DFT results

According to rev-vdW-DF2, a 2D sheet of Sb3GaSe4Te2 in Cm (1 layer) (remark: doubtful) has an electron affinity of 4.92 eV. At the PBE level, CsRbSnBr6 in F-43m shows an energy of formation of -1.33 eV/atom. According to SevenNet-0 (machine-learned potential), NiZnInSb in P3m1 has an energy of formation of -0.18 eV/atom. At the PBE level, the (010) surface plane of In3GaSb4 in Cm (9.2 Å film) shows an ionization energy of 4.57 eV. According to r2SCAN+rVV10, a sheet of α-GeSe in Pnma (1 layer) has a hole mass (harmonic mean over directions) of 0.225 m_e. According to r2SCAN, GeSiO4 in P21/c (remark: doubtful: it includes the strain energy of another functional's geometry) has an energy of formation of -2.36 eV/atom. At the PBE level, a Vac_S (q = 0) center (next to 3 Cd and 1 Hg) in CdHgZnS3 in P3m1 (under +2% of biaxial strain in the (0001) plane (on the ordered crystal's own axes), 24-atom cell, from the pure elements) (remark: doubtful) shows a defect formation energy of 1.72 eV. At the PBEsol level, the (110) surface of B2 CoFe in Pm-3m (12.1 Å film) shows a work function of 4.25 eV. According to PBE+D3(BJ), a 2D sheet of MoSeTe in P21/m (1 layer) has a density of states within about 0.2 eV of the Fermi level of 0.332 states/eV per atom. At the PBEsol level, the (001) surface of C54 TiGe2 in Fddd (6.5 Å film) shows a surface energy of 1.78 J/m2. At the HSE06 level, a P_C center (next to 3 Si and 1 Ti) in TiSiC2 in R3m (7.14% P) shows a calculated widest gap near the Fermi level of 1.746 eV and a calculated gap between filled and empty levels of 0.000 eV. According to WC, the (001) surface plane of ScAu2 in I4/mmm (17.6 Å film) has a density of states within about 0.2 eV of the Fermi level of 0.569 states/eV per atom.